Simulation summary

Si0.5Ge0.5(100)-(2×1) with H-capped dimers (one H per dimer atom) and adsorbed W(CO)6 (coverage 0.82 × 10¹⁴ cm⁻², molecular state) was studied in r2SCAN+rVV10 (remark: one random arrangement of the alloy), where its shortest non-bonded adsorbate W to surface H distance equals 3.51 Å.